First-principles data

| Crystal | System | Method | Remark | Result |
|---|---|---|---|---|
| adsorbed N₂ on β-Si₃N₄(0001) with surface densities of 6.0 nm⁻² NH₂ and 6.0 nm⁻² NH | molecular adsorption, coverage 0.67 nm⁻² | r2SCAN+rVV10 | not checked against measurements | energy of adsorption, negative when adsorption is favorable -0.13 eV |
| atomic Cl adsorbed on amorphous SiO2 with 2.1 OSiMe3 and 2.1 OH per nm² | surface concentration 0.69E14 cm-2 | rev-vdW-DF2//r2SCAN+rVV10 | not checked against measurements; distant slab atoms move, so it may depend on the cell's size; one small patch, and a learned potential made the glass; the surface is metastable, as it has a lower form; at best metastable, as a reacted form is lower in r2SCAN+rVV10 | energy of adsorption, negative when adsorption is favorable -0.65 eV; ΔE_ads relative to ½ Cl₂(g) 0.76 eV |
| AlMe3 adsorbed on bare α-Al2O3(1-102) | molecular adsorption, coverage 0.82 nm⁻² | rev-vdW-DF2//r2SCAN+rVV10 | not checked against measurements; counts from the monomer, though the vapour can be largely dimers | energy of adsorption, negative when adsorption is favorable -2.27 eV |
| AlCl₃/Si(111):OH, with each top-layer Si bonded to a single OH | molecular adsorption, coverage 0.87 nm⁻² | CCSD(T)-corrected RPA+rSE//r2SCAN+rVV10 | not checked against measurements; an idealized termination; counts from the monomer, though the vapour can be largely dimers | energy of adsorption, negative when adsorption is favorable -1.83 eV |
| cyclo[CH(CH3)CH2CH2CH2CH2CH2] adsorbed on Mo(110) | - | rev-vdW-DF2 | this method missed its lab check | Ead (negative = bound) -0.75 eV; formation energy w.r.t. CH₄(g) + H₂(g) 3.60 eV |
| phenol adsorbed on Ru(0001), with a quarter layer of O in hcp hollows (2×2) | coverage 0.99 per nm², intact | rev-vdW-DF2 | not checked against measurements | energy of adsorption, negative when adsorption is favorable -0.98 eV |
| BCl₃ on amorphous HfO₂ bearing 6.7 nm⁻² F | molecular adsorption, coverage 0.84 nm⁻² | ωB97M-V//r2SCAN+rVV10 | not checked against measurements; one small patch, and a learned potential made the glass; the surface is metastable, as it has a lower form | energy of adsorption, negative when adsorption is favorable -1.62 eV |